Computed values

Task: estimate the TASK result for a Ga vacancy with added 2 H near the interface of amorphous SiO<sub>2</sub> on amorphous InGaZnO<sub>4</sub> (d<sub>int</sub> = 2.6 Å (in a-InGaZnO<sub>4</sub>, from interface #1)) (remark: one site in one model; one charge is only metastable; the glass itself may hold the carrier; includes a wider rearrangement of the stack; the same calculation in HSE06 missed its lab check).
Answer: (0/-1) charge transition level above the a-InGaZnO<sub>4</sub> VBM -0.40 eV

Q: What does DFT (r2SCAN) give for a-Al<sub>2</sub>O<sub>3</sub>/a-InGaZnO<sub>4</sub> interface with a nearby oxygen vacancy (d<sub>int</sub> = 2.5 Å (in a-InGaZnO<sub>4</sub>, from interface #2)) (remark: one site in one model; one charge is only metastable; the glass itself may hold the carrier; a nearby site is lower; a lower state of another sort isn't counted; a lower structure may be missing; the same calculation in HSE06 missed its lab check)?
A: The (+2/+1) charge transition level above the a-InGaZnO<sub>4</sub> VBM is 2.25 eV.